Computed values

Within r2SCAN+rVV10, P<sub>3</sub>PtTe<sub>4</sub>Y<sub>8</sub> (R-3m, no. 166) is found to have a mean Bader charge (Y) of 1.76 e, a mean Bader charge (Pt) of -2.35 e, a mean Bader charge (P) of -2.03 e and a mean Bader charge (Te) of -1.41 e.

Within r²SCAN, the 237Np Mössbauer effect in Cs<sub>2</sub>NpO<sub>4</sub> (I4/mmm, no. 139) is found to have an isomer shift against NpAl2 (Np) of -57 mm/s.

In<sub>6</sub>Sr (P4/nbm, no. 125) was studied in r²SCAN, where its elastic constant (C11) equals 59.3 GPa, its elastic constant (C12) equals 25.7 GPa, its elastic constant (C13) equals 23.5 GPa, its elastic constant (C33) equals 91.7 GPa, its elastic constant (C44) equals 21.6 GPa and its elastic constant (C66) equals 4.5 GPa.

Within r2SCAN+rVV10, C<sub>15</sub>H<sub>11</sub>NOS<sub>2</sub> (P-1, no. 2) is found to have a bulk over shear modulus of 2.44, a longitudinal sound speed of 3.37 km/s, a transverse sound speed of 1.73 km/s, a mean sound speed of 1.94 km/s, a Debye temperature of 264 K and a minimum lattice thermal conductivity of 0.79 W/(m K).

CoPdRe<sub>6</sub> (P-6m2, no. 187) was studied in r²SCAN, where its resistivity times mean free path along worst axis equals 13.8 ×10⁻¹⁶ Ω m² and its spin polarisation of current equals 0.0 %.

BLaMn<sub>2</sub>Si<sub>2</sub> (P4/mmm, no. 123) was studied in r²SCAN, where its site moments (Mn) equals 2.70 μB, its site moments (Si) equals -0.11 μB and its site moments (B) equals -0.29 μB.

ordered Ba<sub>0.5</sub>Sr<sub>0.5</sub>Rh<sub>2</sub>Sn (P-6m2, no. 187) was studied in r²SCAN, where its electrons per atom (filled shells, Sn 5p) equals 2.9 and its band centre from the Fermi level (filled shells, Sn 5p) equals -2.92 eV.

Within r²SCAN, Sc4Nb2Ga3N3 (C2/c) is found to have a states at the Fermi level of 0.23 per eV per atom.

Within r2SCAN+rVV10, CsNaB2Br8 (P-3) is found to have a quadrupole coupling size (Na) of 0.148 MHz, a highest NQR line (Na) of 0.074 MHz, a field gradient Vzz (B) of -0.125 ×10²¹ V/m², a field gradient's asymmetry (B) of 0.00, a quadrupole coupling size (B) of 0.123 MHz and a highest NQR line (B) of 0.062 MHz.

Within r²SCAN, CsRh(SeO4)2 (P-3) is found to have an electrons per atom (filled shells, Cs 5p) of 6.0, a band centre from the valence band top (filled shells, Cs 5p) of -6.61 eV, an electrons per atom (filled shells, Rh 4d) of 7.2, a band centre from the valence band top (filled shells, Rh 4d) of -2.06 eV, an electrons per atom (filled shells, Se 4p) of 1.4 and a band centre from the valence band top (filled shells, Se 4p) of -6.71 eV.

Within r2SCAN+U+rVV10, Cl<sub>2</sub>Ti (Pc, no. 7) is found to have an electron mass (along c) of 1.8 m_e, an electron mass (along b) of 6.7 m_e and an electron mass (normal to the bc plane) of 18 m_e.

CeRuSi2 (P21/m) was studied in r²SCAN, where its states at the Fermi level per eV per atom of its element (Ce 5d) equals 0.41, its states at the Fermi level per eV per atom of its element (Ce 4f) equals 1.20, its states at the Fermi level per eV per atom of its element (Ru 4d) equals 0.28 and its states at the Fermi level per eV per atom of its element (Si 3p) equals 0.15.